With r2SCAN + spin-orbit coupling + Boltzmann transport with a constant mean free path, we obtain for RuZr5Sb3 in P6_3/mcm, No. 193 (r2SCAN-optimized geometry) (remark: the same calculation in r2SCAN missed its lab check; the mean Hall coefficient's sign depends on the scattering that is assumed) an ordinary weak-field Hall coefficient at 295 K (negative if electron-like) (field along a) of 3.06 ×10⁻¹⁰ m³/C, an ordinary weak-field Hall coefficient at 295 K (negative if electron-like) (field along c) of -3.93 ×10⁻¹⁰ m³/C and an ordinary weak-field Hall coefficient at 295 K (negative if electron-like) (averaged over directions) of 0.732 ×10⁻¹⁰ m³/C. With LAK + Boltzmann transport with a constant mean free path, we obtain for InPdLu in P-62m, No. 189 (r2SCAN-optimized geometry) (remark: the same calculation in r2SCAN missed its lab check; the mean Hall coefficient's sign depends on the scattering that is assumed; so anisotropic that a polycrystal's value can lie far from the mean) an ordinary weak-field Hall coefficient at 295 K (negative if electron-like) (field along a) of 0.524 ×10⁻¹⁰ m³/C, an ordinary weak-field Hall coefficient at 295 K (negative if electron-like) (field along c) of -2.95 ×10⁻¹⁰ m³/C and an ordinary weak-field Hall coefficient at 295 K (negative if electron-like) (averaged over directions) of -0.635 ×10⁻¹⁰ m³/C. With r2SCAN + Boltzmann transport with a constant relaxation time, we obtain for Sc3NiC4 in Immm (r2SCAN structure, axes a < b < c) (remark: this method missed its lab check on Hall coefficients for a constant mean free path; the mean Hall coefficient's sign depends on the scattering that is assumed; so anisotropic that a polycrystal's value can lie far from the mean) an ordinary weak-field Hall coefficient at 295 K (negative if electron-like) (field along a) of 11.7 ×10⁻¹⁰ m³/C, an ordinary weak-field Hall coefficient at 295 K (negative if electron-like) (field along b) of 2.83 ×10⁻¹⁰ m³/C, an ordinary weak-field Hall coefficient at 295 K (negative if electron-like) (field along c) of 7.45 ×10⁻¹⁰ m³/C and an ordinary weak-field Hall coefficient at 295 K (negative if electron-like) (averaged over directions) of 7.31 ×10⁻¹⁰ m³/C. Calculations on LuCuSn in P63/mmc (r2SCAN structure) with r2SCAN + spin-orbit coupling + Boltzmann transport with a constant relaxation time (remark: the same calculation in r2SCAN missed its lab check on Hall coefficients for a constant mean free path; the mean Hall coefficient's sign depends on the scattering that is assumed) yield an ordinary weak-field Hall coefficient at 295 K (negative if electron-like) (field along a) of 1.10 ×10⁻¹⁰ m³/C, an ordinary weak-field Hall coefficient at 295 K (negative if electron-like) (field along c) of 2.85 ×10⁻¹⁰ m³/C and an ordinary weak-field Hall coefficient at 295 K (negative if electron-like) (averaged over directions) of 1.69 ×10⁻¹⁰ m³/C. Calculations on AlAuSc in P-62c, No. 190 (r2SCAN-optimized geometry) with r2SCAN + spin-orbit coupling + Boltzmann transport with a constant relaxation time (remark: the same calculation in r2SCAN missed its lab check on Hall coefficients for a constant mean free path; so anisotropic that a polycrystal's value can lie far from the mean) yield an ordinary weak-field Hall coefficient at 295 K (negative if electron-like) (field along a) of 0.424 ×10⁻¹⁰ m³/C, an ordinary weak-field Hall coefficient at 295 K (negative if electron-like) (field along c) of 31.1 ×10⁻¹⁰ m³/C and an ordinary weak-field Hall coefficient at 295 K (negative if electron-like) (averaged over directions) of 10.7 ×10⁻¹⁰ m³/C. With PBEsol + Boltzmann transport with a constant mean free path, we obtain for Pb3Ca in Pm-3m, No. 221 (r2SCAN-optimized geometry) (remark: the same calculation in r2SCAN missed its lab check; the lattice has imaginary phonons at 295 K in one or more functionals) an ordinary weak-field Hall coefficient at 295 K (negative if electron-like) of -22.3 ×10⁻¹⁰ m³/C. Calculations on HfCuSi2 in P4/nmm (r2SCAN structure) with LAK + Boltzmann transport with a constant mean free path (remark: the same calculation in r2SCAN missed its lab check) yield an ordinary weak-field Hall coefficient at 295 K (negative if electron-like) (field along a) of 6.60 ×10⁻¹⁰ m³/C, an ordinary weak-field Hall coefficient at 295 K (negative if electron-like) (field along c) of 1.58 ×10⁻¹⁰ m³/C and an ordinary weak-field Hall coefficient at 295 K (negative if electron-like) (averaged over directions) of 4.93 ×10⁻¹⁰ m³/C. Calculations on NiTe in R-3m (r2SCAN structure) with r2SCAN + spin-orbit coupling + Boltzmann transport with a constant relaxation time (remark: the same calculation in r2SCAN missed its lab check on Hall coefficients for a constant mean free path; without dispersion, so weakly bound layers or chains may lie too far apart) yield an ordinary weak-field Hall coefficient at 295 K (negative if electron-like) (field along a) of 1.60 ×10⁻¹⁰ m³/C, an ordinary weak-field Hall coefficient at 295 K (negative if electron-like) (field along c) of 2.92 ×10⁻¹⁰ m³/C and an ordinary weak-field Hall coefficient at 295 K (negative if electron-like) (averaged over directions) of 2.04 ×10⁻¹⁰ m³/C.